crystal & symmetry & case & functional & remark & largest on-site spin moment [Bohr magnetons] & measured \\
\hline
MnBi2S4 & - & sheet, +1% biaxial strain in its plane & AM05 & - & 4.478 & - \\
stannite-type copper iron tin selenide & - & +0.5% biaxial strain in the (001) plane & HSE03 & - & 3.343 & - \\
SrMn2SbBi & P3m1 & - & optB88-vdW & - & 3.617 & - \\
CoAl2O4 & Fd-3m & - & WC & not the ground state & 2.571 & ordered moment = 1.9 μB (spinel, for Co, collinear, along [001]) \\